Task: estimate the rev-vdW-DF2 result for Zn(hfac) adsorbed on Rh(111) (hfac: hexafluoroacetylacetonate).
Answer: shortest bond from adsorbate Zn to surface Rh 2.46 Å, shortest bond from adsorbate O to surface Rh 2.14 Å, shortest bond from adsorbate C to surface Rh 2.15 Å, longest Zn-O bond length within the adsorbate 2.11 Å, longest O-C bond length within the adsorbate 1.38 Å and longest C-C bond length within the adsorbate 1.53 Å